Compound	Space group	System	Theory	Remark	Result
CoSi	P213	free-standing 1.24 nm thick (110) film, 24 atomic layers, both faces Si-terminated and cut 0.58 Å above the next Co/Si layer, 300 K, current along [001]	RPBE on rescaled r2SCAN geometries	not checked against measurements; functionals differ widely on its moments	ballistic-limit G/W 4.24 G₀/nm; ballistic electrical conductance divided by cross-section area 0.261 ×10¹⁵ S/m²; (G$_{bal}$/A)/(G$_{bal}$/A)_bulk 3.46; conductivity normalised by its bulk value at the same constant τ 2.86; majority-spin ballistic conductance fraction G$_{maj}$/(G$_{maj}$ + G$_{min}$) 59 %
Mo	#229	free-standing (100) slab, 1.1 nm thick,, 7 atomic layers thick, top surface covered by an ordered hydrogen overlayer at 10.1 atoms nm⁻², T = 300 K, current ∥ [001]	RPBE on rescaled r2SCAN geometries	not checked against measurements	width-normalized ballistic conductance at ΔE$_F$ = -0.2 eV 11.0 G₀/nm; width-normalized ballistic conductance at ΔE$_F$ = -0.1 eV 11.8 G₀/nm; width-normalized ballistic conductance at ΔE$_F$ = +0.1 eV 12.8 G₀/nm; width-normalized ballistic conductance at ΔE$_F$ = +0.2 eV 12.5 G₀/nm
Al$_3$Sc	#221	free-standing (110) slab, 3.03 nm thick,, 21 atomic layers thick, Al-terminated top and bottom, current in the [001] direction at 300 K	RPBE on rescaled r2SCAN geometries	not checked against measurements	ballistic-limit G/W 20.2 G₀/nm; ballistic electrical conductance divided by cross-section area 0.511 ×10¹⁵ S/m²; (G$_{bal}$/A)/(G$_{bal}$/A)_bulk 0.890; conductivity normalised by its bulk value at the same constant τ 0.656
Ir	#225	free-standing (100) slab, 3.08 nm thick,, conduction along [011] at 300 K, 16 atomic planes thick	PBEsol + non-self-consistent spin-orbit coupling on rescaled r2SCAN geometries	not checked against measurements	ballistic-limit G/W 59.5 G₀/nm; ballistic electrical conductance divided by cross-section area 1.50 ×10¹⁵ S/m²; (G$_{bal}$/A)/(G$_{bal}$/A)_bulk 0.775; conductivity normalised by its bulk value at the same constant τ 0.649
AsNb	#109	free-standing (001) slab, 1.77 nm thick,, non-symmetric slab, 12 layers of atoms, niobium-terminated upper face decorated with ordered nitrogen adatoms (8.3 nm⁻²), at 300 K, current parallel to the less resistive <100> axis in the film plane	PBEsol on rescaled r2SCAN geometries	not checked against measurements	ballistic-limit G/W 7.53 G₀/nm; ballistic electrical conductance divided by cross-section area 0.333 ×10¹⁵ S/m²; (G$_{bal}$/A)/(G$_{bal}$/A)_bulk 6.12; conductivity normalised by its bulk value at the same constant τ 4.65; G$_{bal}$/G$_{bal}$,clean along the same crystal direction 0.985
AlNi	#221	free-standing (110) slab, 1.82 nm thick,, conduction along [1$\bar{1}$0] at 300 K, 9 atomic planes thick	RPBE on rescaled r2SCAN geometries	not checked against measurements	ballistic-limit G/W 21.3 G₀/nm; ballistic electrical conductance divided by cross-section area 0.891 ×10¹⁵ S/m²; (G$_{bal}$/A)/(G$_{bal}$/A)_bulk 0.894; conductivity normalised by its bulk value at the same constant τ 0.809
Rh	#225	free-standing (100) slab, 0.76 nm thick,, 4 atomic layers thick, top surface covered by an ordered chlorine overlayer at 6.9 atoms nm⁻², T = 300 K, current ∥ [001]	RPBE on rescaled r2SCAN geometries	not checked against measurements	ballistic-limit G/W 14.8 G₀/nm; ballistic electrical conductance divided by cross-section area 1.49 ×10¹⁵ S/m²; (G$_{bal}$/A)/(G$_{bal}$/A)_bulk 0.639; conductivity normalised by its bulk value at the same constant τ 0.368
Si$_2$Ta	#180	free-standing (0001) slab, 0.44 nm thick,, conduction along [11$\bar{2}$0] at 300 K, 2 atomic planes thick	RPBE on rescaled r2SCAN geometries	not checked against measurements	width-normalized ballistic conductance at ΔE$_F$ = -0.2 eV 3.77 G₀/nm; width-normalized ballistic conductance at ΔE$_F$ = -0.1 eV 4.03 G₀/nm; width-normalized ballistic conductance at ΔE$_F$ = +0.1 eV 3.72 G₀/nm; width-normalized ballistic conductance at ΔE$_F$ = +0.2 eV 3.21 G₀/nm
RhSi	#62	free-standing (010) slab, 0.31 nm thick,, conduction along [001] at 300 K, 2 atomic planes thick	RPBE on rescaled r2SCAN geometries	not checked against measurements; very sensitive to the Fermi level	width-normalized ballistic conductance at ΔE$_F$ = -0.2 eV 3.89 G₀/nm; width-normalized ballistic conductance at ΔE$_F$ = -0.1 eV 3.35 G₀/nm; width-normalized ballistic conductance at ΔE$_F$ = +0.1 eV 2.05 G₀/nm; width-normalized ballistic conductance at ΔE$_F$ = +0.2 eV 2.55 G₀/nm
AlIr	#221	free-standing (110) slab, 1.06 nm thick,, 5 atomic layers thick, top surface covered by an ordered fluorine overlayer at 7.9 atoms nm⁻², T = 300 K, current ∥ [001]	PBEsol on rescaled r2SCAN geometries	not checked against measurements	width-normalized ballistic conductance at ΔE$_F$ = -0.2 eV 9.99 G₀/nm; width-normalized ballistic conductance at ΔE$_F$ = -0.1 eV 9.73 G₀/nm; width-normalized ballistic conductance at ΔE$_F$ = +0.1 eV 8.83 G₀/nm; width-normalized ballistic conductance at ΔE$_F$ = +0.2 eV 7.80 G₀/nm
Al$_2$Cu	#140	free-standing (110) slab, 0.57 nm thick,, atomic layers: 5, termination: Al on both faces, as-cut spacing to next Al layer: 1.35 Å, adsorbate: ordered H on top face, coverage: 4.9 atoms/nm², temperature: 300 K, transport direction: [001]	RPBE on rescaled r2SCAN geometries	not checked against measurements	width-normalized ballistic conductance at ΔE$_F$ = -0.2 eV 3.26 G₀/nm; width-normalized ballistic conductance at ΔE$_F$ = -0.1 eV 4.40 G₀/nm; width-normalized ballistic conductance at ΔE$_F$ = +0.1 eV 5.05 G₀/nm; width-normalized ballistic conductance at ΔE$_F$ = +0.2 eV 4.28 G₀/nm
Al	#225	free-standing (110) slab, 1.83 nm thick,, conduction along [1$\bar{1}$0] at 300 K, 13 atomic planes thick	PBEsol on rescaled r2SCAN geometries	not checked against measurements	ballistic-limit G/W 32.7 G₀/nm; ballistic electrical conductance divided by cross-section area 1.37 ×10¹⁵ S/m²; (G$_{bal}$/A)/(G$_{bal}$/A)_bulk 0.943; conductivity normalised by its bulk value at the same constant τ 0.823
Nb	#229	free-standing (100) slab, 1.16 nm thick,, conduction along [011] at 300 K, 7 atomic planes thick	RPBE on rescaled r2SCAN geometries	not checked against measurements	width-normalized ballistic conductance at ΔE$_F$ = -0.2 eV 17.1 G₀/nm; width-normalized ballistic conductance at ΔE$_F$ = -0.1 eV 18.4 G₀/nm; width-normalized ballistic conductance at ΔE$_F$ = +0.1 eV 14.3 G₀/nm; width-normalized ballistic conductance at ΔE$_F$ = +0.2 eV 14.3 G₀/nm
MoSi$_2$	#139	free-standing (001) slab, 0.78 nm thick,, 6 atomic layers thick, terminated on each side by Si 1.29 Å above the next Mo plane before relaxation, ordered top-side F adsorption at 9.7×10¹⁴ atoms/cm², [010] transport at 300 K	DFT-r2SCAN	not checked against measurements	width-normalized ballistic conductance at ΔE$_F$ = -0.2 eV 5.01 G₀/nm; width-normalized ballistic conductance at ΔE$_F$ = -0.1 eV 4.80 G₀/nm; width-normalized ballistic conductance at ΔE$_F$ = +0.1 eV 5.90 G₀/nm; width-normalized ballistic conductance at ΔE$_F$ = +0.2 eV 6.88 G₀/nm
RuAl	Pm-3m	free-standing 0.63 nm thick (110) film, 3 atomic layers, 300 K, current along [1-10]	PBEsol + non-self-consistent spin-orbit coupling on rescaled r2SCAN geometries	not checked against measurements	width-normalized ballistic conductance at ΔE$_F$ = -0.2 eV 7.15 G₀/nm; width-normalized ballistic conductance at ΔE$_F$ = -0.1 eV 6.96 G₀/nm; width-normalized ballistic conductance at ΔE$_F$ = +0.1 eV 6.61 G₀/nm; width-normalized ballistic conductance at ΔE$_F$ = +0.2 eV 6.45 G₀/nm
W	Im-3m	free-standing 0.67 nm thick (110) film, 3 atomic layers, with 7 N atoms/nm² adsorbed in an ordered layer on the top face, 300 K, current along [1-1-1]	RPBE on rescaled r2SCAN geometries	not checked against measurements	width-normalized ballistic conductance at ΔE$_F$ = -0.2 eV 7.92 G₀/nm; width-normalized ballistic conductance at ΔE$_F$ = -0.1 eV 8.21 G₀/nm; width-normalized ballistic conductance at ΔE$_F$ = +0.1 eV 6.95 G₀/nm; width-normalized ballistic conductance at ΔE$_F$ = +0.2 eV 6.51 G₀/nm
Mo3Al	Pm-3n	free-standing 0.43 nm thick (100) film, 3 atomic layers, both faces Al/Mo-terminated, 300 K, current along the less conductive in-plane <100> axis	PBEsol on rescaled r2SCAN geometries	not checked against measurements; functionals differ widely on its moments	ballistic-limit G/W 5.26 G₀/nm; ballistic electrical conductance divided by cross-section area 0.948 ×10¹⁵ S/m²; (G$_{bal}$/A)/(G$_{bal}$/A)_bulk 1.70; conductivity normalised by its bulk value at the same constant τ 1.30
Ru	#194	free-standing (0001) slab, 0.43 nm thick,, conduction along [1$\bar{1}$00] at 300 K, 2 atomic planes thick	PBEsol + non-self-consistent spin-orbit coupling on rescaled r2SCAN geometries	not checked against measurements	width-normalized ballistic conductance at ΔE$_F$ = -0.2 eV 9.66 G₀/nm; width-normalized ballistic conductance at ΔE$_F$ = -0.1 eV 9.40 G₀/nm; width-normalized ballistic conductance at ΔE$_F$ = +0.1 eV 9.08 G₀/nm; width-normalized ballistic conductance at ΔE$_F$ = +0.2 eV 11.6 G₀/nm
Os	#194	free-standing (11$\bar{2}$0) slab, 1.1 nm thick,, conduction along [0001] at 300 K, 8 atomic planes thick	PBEsol on rescaled r2SCAN geometries	not checked against measurements; the relaxation wasn't fully converged; functionals differ widely on its moments	width-normalized ballistic conductance at ΔE$_F$ = -0.2 eV 13.8 G₀/nm; width-normalized ballistic conductance at ΔE$_F$ = -0.1 eV 15.5 G₀/nm; width-normalized ballistic conductance at ΔE$_F$ = +0.1 eV 14.7 G₀/nm; width-normalized ballistic conductance at ΔE$_F$ = +0.2 eV 13.3 G₀/nm
RuSi	#221	free-standing (110) slab, 1.24 nm thick,, conduction along [001] at 300 K, 6 atomic planes thick	DFT-r2SCAN	not checked against measurements	width-normalized ballistic conductance at ΔE$_F$ = -0.2 eV 12.1 G₀/nm; width-normalized ballistic conductance at ΔE$_F$ = -0.1 eV 11.9 G₀/nm; width-normalized ballistic conductance at ΔE$_F$ = +0.1 eV 11.5 G₀/nm; width-normalized ballistic conductance at ΔE$_F$ = +0.2 eV 11.2 G₀/nm
Cu	#225	free-standing (110) slab, 0.76 nm thick,, 6 atomic layers thick, top surface covered by an ordered chlorine overlayer at 5.5 atoms nm⁻², T = 300 K, current ∥ [1$\bar{1}$0]	PBEsol on rescaled r2SCAN geometries	not checked against measurements	width-normalized ballistic conductance at ΔE$_F$ = -0.2 eV 7.92 G₀/nm; width-normalized ballistic conductance at ΔE$_F$ = -0.1 eV 7.51 G₀/nm; width-normalized ballistic conductance at ΔE$_F$ = +0.1 eV 9.13 G₀/nm; width-normalized ballistic conductance at ΔE$_F$ = +0.2 eV 9.35 G₀/nm
Au	#225	free-standing (111) slab, 0.48 nm thick,, conduction along [1$\bar{2}$1] at 300 K, 2 atomic planes thick	RPBE on rescaled r2SCAN geometries	not checked against measurements	ballistic-limit G/W 5.54 G₀/nm; ballistic electrical conductance divided by cross-section area 0.885 ×10¹⁵ S/m²; (G$_{bal}$/A)/(G$_{bal}$/A)_bulk 1.06; conductivity normalised by its bulk value at the same constant τ 1.05
Ag	#225	free-standing (111) slab, 0.24 nm thick,, conduction along [1$\bar{2}$1] at 300 K, thickness of 1 atomic plane	PBEsol + non-self-consistent spin-orbit coupling on rescaled r2SCAN geometries	not checked against measurements	width-normalized ballistic conductance at ΔE$_F$ = -0.2 eV 2.84 G₀/nm; width-normalized ballistic conductance at ΔE$_F$ = -0.1 eV 2.88 G₀/nm; width-normalized ballistic conductance at ΔE$_F$ = +0.1 eV 2.95 G₀/nm; width-normalized ballistic conductance at ΔE$_F$ = +0.2 eV 2.99 G₀/nm
AlTi	#123	free-standing (111) slab, 0.23 nm thick,, hkl and uvw in the 4-atom cell basis, number of atomic layers = 1, temperature 300 K, transport direction [11$\bar{2}$]	RPBE on rescaled r2SCAN geometries	not checked against measurements	width-normalized ballistic conductance at ΔE$_F$ = -0.2 eV 2.41 G₀/nm; width-normalized ballistic conductance at ΔE$_F$ = -0.1 eV 1.91 G₀/nm; width-normalized ballistic conductance at ΔE$_F$ = +0.1 eV 2.46 G₀/nm; width-normalized ballistic conductance at ΔE$_F$ = +0.2 eV 2.79 G₀/nm